At the rev-vdW-DF2 level, the dissociation of adsorbed CH2CHCH into adsorbed C2H2 and CH2 on the Si-terminated NiSi2(111) surface precovered with 15.6 silicon atoms per nm² (in-plane cell area 1.15 nm²) (remark: the barrier may be too high, as the path starts above the reactants' lowest state; the surface itself rearranges) shows a stretched C–C distance of the dissociating bond in the transition state of 2.32 Å, a magnitude of the TS imaginary frequency with the slab atoms held fixed of 314 1/cm, a net Bader charge of the adsorbate at the transition state of -2.20 e and a ΔE_ZPE‡ for the forward reaction of -0.12 eV.